Calculated properties

zirconium titanium silicide ZrTi<sub>3</sub>Si<sub>4</sub> (Pm, No. 6) by PET-OMat-S (machine-learned potential) -> formation energy -0.79 eV per atom
Zn<sub>2</sub>STe (R3m, No. 160), -1.6% biaxial strain in the (0001) plane by PBE+D3 (remark: doubtful: the gap is so narrow that the bands may be inverted) -> hole mass (harmonic mean over directions) 0.170 m_e
barium lanthanum titanium oxide Ba<sub>2</sub>LaTi<sub>3</sub>O<sub>8</sub> (P4/mmm, No. 123) by MACE-MPA-0 (machine-learned potential) -> bulk modulus 140 GPa
PbCaHfSnO<sub>6</sub> (F-43m, No. 216) by DFT (PBE) -> theoretical band gap 3.44 eV
TiCoPtAl intermetallic (Pmmm, No. 47), -0.8% biaxial strain in the (001) plane by DFT (PBE) -> longest distance from Ti to its first shell of neighbours 2.897 Å, strain normal to the (001) plane 0.766 %
fluorite-type CoSi2 (Fm-3m), -3% biaxial strain in the (001) plane, other dimensions held by vdW-DF (remark: without LO-TO splitting) -> highest zone-center phonon frequency 362 cm⁻¹
WMoSe<sub>2</sub>Te<sub>2</sub> (P-6m2, No. 187) by PBE+D3(BJ) -> theoretical smallest direct gap 0.897 eV
RuCo7 (Amm2), +2% uniaxial strain along [010], other dimensions held by DFT (PBE) (remark: doubtful) -> energy relative to the unstrained cell 4.822 meV/atom
L12 Ni<sub>3</sub>Mn by DFT (PBEsol) -> net magnetic moment 1.16 μB per atom [experiment: saturation moment per atom = 1.02 μB (Cu3Au type (L1_2))]
Al<sub>4</sub>Se<sub>3</sub>Te<sub>3</sub> (P2/m, No. 10) by PBE+D3(BJ) -> volume 24.0 Å³ per atom
AlB2-type HfB2 (P6/mmm) by DFT (PBE) -> elastic constant C33 453.9 GPa, elastic constant C44 261.2 GPa, Drude plasma energy (mean over directions) 4.723 eV, Drude plasma energy (in the basal plane) 4.784 eV, Drude plasma energy (along c) 4.597 eV, resistivity times mean free path, ρλ (mean over directions) 21.52 10⁻¹⁶ Ω m²
Pb<sub>3</sub>CrO<sub>4</sub>F (I4/mcm, No. 140) by r2SCAN meta-GGA -> net magnetic moment 0.00 μB per atom
BaNi2N2O8 (R-3) by DFT (PBEsol) -> density 5.017 g/cm³, mean distance to the nearest neighbour 1.588 Å, lattice constant a 4.582 Å, lattice constant c 22.43 Å, mean distance from the N site to its 4 nearest neighbours 1.405 Å
GeSi<sub>3</sub>O<sub>8</sub> (Immm, No. 71), +0.75% biaxial strain in the (001) plane by PET-MAD-S 1.6 (machine-learned potential) -> energy relative to the unstrained cell 2.328 meV/atom, mean in-plane stress, positive in tension 5.935 GPa
NaLaRu2O6 (I-42m) by DFT (PBE) (remark: doubtful) -> largest spin moment on one atom 0.978 μB
3C-SiC (F-43m, No. 216), at 7.5 GPa by PW91 -> mean electronic relative permittivity 6.875, long-wavelength refractive index (mean over directions) 2.622, birefringence (extraordinary less ordinary index) 0.000 [experiment: SiC (3C, F-43m) at ambient pressure: electronic permittivity = 6.52 (index squared extrapolated to zero photon energy, refractive index extrapolation), refractive index = 2.55 (300 K, infrared); SiC (phase not stated) at ambient pressure: size of the birefringence = 0.043 (single crystal, at 589 nm)]